1. Mo2PrCsO8 [Pccm]: r2SCAN meta-GGA mean electron effective mass 2.60 m_e
2. W14TaHf [Cmmm]: r2SCAN meta-GGA permittivity at 633 nm (ε1) -1.7, permittivity at 633 nm (ε2) 25